Computed values

With RPBE on rescaled r²SCAN geometries, we obtain for F bound to the Mo vacancy in molybdenum monocarbide (space group P-6m2) (F with 5 Mo and 4 C neighbors, host C shifted to off-lattice positions) (remark: not checked against measurements) a ZPE-uncorrected E_bind(F_i–vacancy) with attraction taken as positive of 3.75 eV and a vacancy trap binding energy for the fluorine interstitial (attraction positive, r2SCAN ZPVE included) of 3.76 eV.
Calculations on F bound to the N vacancy in divanadium nitride (space group P-31m) (energetically most favorable N site, F adjacent to 6 V) with r²SCAN+rVV10 on rescaled r²SCAN geometries (remark: not checked against measurements) yield a ZPE-uncorrected E_bind(F_i–vacancy) with attraction taken as positive of 1.01 eV and a vacancy trap binding energy for the fluorine interstitial (attraction positive, r2SCAN ZPVE included) of 1.01 eV.
With r²SCAN+rVV10 on rescaled r²SCAN geometries, we obtain for F bound to the Mo vacancy in molybdenum phosphide (space group P-6m2) (F with 2 Mo and 4 P neighbors) (remark: not checked against measurements) a ZPE-uncorrected E_bind(F_i–vacancy) with attraction taken as positive of 2.00 eV and a vacancy trap binding energy for the fluorine interstitial (attraction positive, r2SCAN ZPVE included) of 2.02 eV.
Calculations on F bound to the Ti vacancy in Ti2CN (space group I4_1/amd) (F with 5 Ti and 1 C neighbors, host C shifted to off-lattice positions) with RPBE on rescaled r²SCAN geometries (remark: not checked against measurements; the lowest interstitial has a host atom off its site, which may take a high barrier to reach; in the undisturbed crystal it would dissolve less, bind to vacancies much more strongly and perhaps move faster) yield a ZPE-uncorrected E_bind(F_i–vacancy) with attraction taken as positive of 3.87 eV and a vacancy trap binding energy for the fluorine interstitial (attraction positive, r2SCAN ZPVE included) of 3.88 eV.